hybrid DFT (HSE06) run on Tm3PbB in No. 221 finished: largest on-site spin moment = 1.966 μ_B